First-principles data

reaction HfCp2* → Hf(cyclo[CCHCHCHCH])(Cp)* + H* on Hf/N-terminated HfN(100) by RPBE//rev-vdW-DF2 -> activation energy from the adsorbed reactant 1.01 eV
reaction Al(CH3)3* → Al(CH3)2* + CH3* on Al-terminated RuAl(100) precovered with 1.9 chd per nm², 1.61 nm² cell, chd: 1,3-cyclohexadiene by rev-vdW-DF2 (remark: this method missed its lab check on clean surfaces' barriers) -> activation energy from the adsorbed reactant 0.87 eV, energy of the activated complex relative to the reactant in the gas phase -0.66 eV
the reaction Mo(CH2CHCHCH2)3* → Mo(CH2CHCHCH2)2* + CH2CHCHCH2* on Mo(110) precovered with 11.4 H per nm², 1.75 nm² cell by RPBE//rev-vdW-DF2 (remark: the barrier may be far too high, as the path may not begin at the reactant's lowest pose; the reactant is unbound in this method, so this means little) -> activation energy from the adsorbed reactant 1.56 eV
the reaction Ru(Me-amd)2(CO)2* → Ru(Me-amd)2(CO)* + CO* on Ru(10-15) precovered with 5.9 NH per nm², 1.69 nm² cell, Me-amd: N,N'-dimethylacetamidinate by RPBE//rev-vdW-DF2 (remark: the layer rearranges into a higher form than its reference, and a lower one may exist; the search may have missed a lower arrangement of the layer; the reactant is unbound in this method, so this means little) -> activation energy from the adsorbed reactant 0.35 eV
CH$_{3}$C* → CH$_{2}$C* + H* on Al/Cu-terminated η2-CuAl(001) (axes b < c < a) by RPBE//rev-vdW-DF2 -> activation energy from the adsorbed reactant 1.38 eV
reaction Ni(acac)2* → Ni(CH3C(O)CC(CH3)O)(acac)* + H* on Al/Ni-terminated NiAl(110) precovered with 1.8 CH3CH(CH2)CH3 per nm², 1.64 nm² cell, acac: acetylacetonate by rev-vdW-DF2 (remark: this method missed its lab check on clean surfaces' barriers) -> activation energy from the adsorbed reactant 1.87 eV, change in apparent activation energy relative to the clean surface, both measured from the gas phase -0.10 eV
reaction Rh(CH2CHCH2)* → Rh* + CH2CHCH2* on Si-terminated MnP-type RhSi(011) (axes b < a < c) precovered with 15.2 Si per nm², slab area 1.58 × 10⁻¹⁴ cm² per cell by optB88-vdW//rev-vdW-DF2 (remark: the same calculation in rev-vdW-DF2 missed its lab check on clean surfaces' barriers; the saddle has no imaginary mode on a rigid slab; the surface itself rearranges) -> activation energy from the adsorbed reactant 0.41 eV, transition-state energy relative to the separately adsorbed products 0.49 eV
dissociation of adsorbed RhCl(CO)$_{2}$ into adsorbed Rh(CO)$_{2}$ and Cl on C$_{2}$H$_{5}$-precovered Rh(111) (5.0 C$_{2}$H$_{5}$ per nm²), slab area 1.01 × 10⁻¹⁴ cm² per cell by optB88-vdW//rev-vdW-DF2 (remark: the same calculation in rev-vdW-DF2 missed its lab check on clean surfaces' barriers; the layer rearranges into a higher form than its reference, and a lower one may exist) -> activation energy from the adsorbed reactant 0.16 eV